Computed values

* C6H14O [No. 12]: r2SCAN+rVV10 hole mass (along b) 3.0 m_e, hole mass (along c) 5.2 m_e
* Sn2GaPd6 [No. 189]: r²SCAN elastic constant (C11) 214 GPa, elastic constant (C12) 134 GPa, elastic constant (C13) 139 GPa, elastic constant (C33) 137 GPa, elastic constant (C44) 61.5 GPa
* RhLi2Si2 [No. 166]: r²SCAN mean Bader charge (Li) 0.84 e, mean Bader charge (Rh) -1.40 e, mean Bader charge (Si) -0.14 e
* Sr10As6O24S [No. 147]: r²SCAN electrons per atom (filled shells, As 4s) 0.5, band centre from the valence band top (filled shells, As 4s) -8.70 eV, electrons per atom (filled shells, As 4p) 1.2, band centre from the valence band top (filled shells, As 4p) -5.28 eV, electrons per atom (filled shells, O 2p) 5.1, band centre from the valence band top (filled shells, O 2p) -2.99 eV
* Y6SeO12 [No. 148]: r2SCAN+SOC r2SCAN gap with the coupling 2.76 eV
* C11H17Br2N3Zn [No. 2]: r2SCAN+rVV10 electrons per atom (filled shells, N 2p) 3.5, band centre from the valence band top (filled shells, N 2p) -4.39 eV, electrons per atom (filled shells, H 1s) 0.7, band centre from the valence band top (filled shells, H 1s) -5.29 eV, electrons per atom (filled shells, Zn 3d) 10, band centre from the valence band top (filled shells, Zn 3d) -4.89 eV
* ZnSr2As [No. 38]: r2SCAN+rVV10 volume 28.7 Å³/atom
* SrPtSn2Ge [I4mm]: r²SCAN field gradient Vzz (Sr) 1.97 ×10²¹ V/m², field gradient's asymmetry (Sr) 0.00, quadrupole coupling size (Sr) 14.5 MHz, highest NQR line (Sr) 2.42 MHz, field gradient Vzz (Sn) 21.2 ×10²¹ V/m², field gradient's asymmetry (Sn) 0.19
* AuAsS4 [No. 2]: r2SCAN+rVV10 nearest neighbours (As–S) 2.17 Å, nearest neighbours (Au–S) 2.36 Å
* Zn2Rb2Cs4O5 [No. 12]: HSE06 calculated least direct gap 3.16 eV, calculated band gap with spin-orbit coupling 3.03 eV
* Sn2V3NbC2 [No. 156]: r²SCAN electrons per atom (filled shells, Nb 4d) 4.2, band centre from the Fermi level (filled shells, Nb 4d) -3.30 eV, electrons per atom (filled shells, V 3d) 3.9, band centre from the Fermi level (filled shells, V 3d) -2.55 eV, electrons per atom (filled shells, Sn 5s) 1.4, band centre from the Fermi level (filled shells, Sn 5s) -7.95 eV
* Ni4TiZr2P4 [No. 6]: r²SCAN mean Bader basin volume (Zr) 12.6 Å³, mean Bader basin volume (Ti) 9.7 Å³, mean Bader basin volume (Ni) 12.0 Å³, mean Bader basin volume (P) 18.2 Å³
* KAs4O6At [No. 191]: r2SCAN+rVV10 nearest neighbours (As–O) 1.81 Å, nearest neighbours (K–O) 3.08 Å, nearest neighbours (As–At) 3.65 Å
* AgIrS2 [R-3m]: r²SCAN electron density of states mass 1.2 m_e, effective density of conduction states at 300 K 3.2e+19 per cm³, distance to the next conduction band 2.04 eV, hole mass 0.78 m_e, hole density of states mass 3.2 m_e, effective density of valence states at 300 K 1.5e+20 per cm³
* TaTiB4 [No. 119]: r²SCAN mean Bader basin volume (Ti) 8.2 Å³, mean Bader basin volume (Ta) 11.1 Å³, mean Bader basin volume (B) 8.4 Å³
* Sn4PtRh3Ba2 [No. 115]: r²SCAN colour CIELAB (L*) 77, colour CIELAB (a*) 1, colour CIELAB (b*) 10, colour CIELAB (C*) 10
* Ga5Ru4Ni [No. 123]: r²SCAN (remark: metallic, and in good metals electrons carry most of the heat) bulk over shear modulus 2.29, longitudinal sound speed 5.77 km/s, transverse sound speed 3.03 km/s, mean sound speed 3.39 km/s, Debye temperature 427 K, minimum lattice thermal conductivity 1.2 W/(m K)
* In3Zn2La3 [No. 63]: r²SCAN electrons per atom (filled shells, La 5d) 2.2, band centre from the Fermi level (filled shells, La 5d) -1.85 eV, electrons per atom (filled shells, La 4f) 0.1, band centre from the Fermi level (filled shells, La 4f) -1.16 eV, electrons per atom (filled shells, Zn 3d) 9.9, band centre from the Fermi level (filled shells, Zn 3d) -7.33 eV
* In2PbRb2O6 [No. 12]: r²SCAN nearest neighbours (Pb–O) 2.20 Å, nearest neighbours (In–O) 2.21 Å, nearest neighbours (Rb–O) 2.88 Å
* NiV7 [No. 229]: r²SCAN energy of formation -0.05 eV/atom
* magnesium phosphide (Mg3P2) [No. 164]: r2SCAN shifted to the HSE06 gap refractive index at 589 nm (across c) 3.09, refractive index at 589 nm (along c) 3.27
* OsLuB4 [No. 55]: r²SCAN field gradient Vzz (Lu) 8.50 ×10²¹ V/m², field gradient's asymmetry (Lu) 0.41, quadrupole coupling size (Lu) 717 MHz, highest NQR line (Lu) 151 MHz
* Cd2YbGd [No. 225]: r²SCAN interband ε2 (0.5 eV) 86, interband ε2 (0.75 eV) 36, interband ε2 (1 eV) 29, interband ε2 (1.25 eV) 19, interband ε2 (1.5 eV) 16, interband ε2 (2 eV) 15
* Ca3Pt8Bi [R3m]: r²SCAN plasma frequency 3.28 eV, rms Fermi velocity 3.80 ×10⁵ m/s, resistivity times mean free path 18.7 ×10⁻¹⁶ Ω m², lowest plasma frequency 2.78 eV, highest plasma frequency 3.50 eV, resistivity times mean free path along best axis 17.0 ×10⁻¹⁶ Ω m²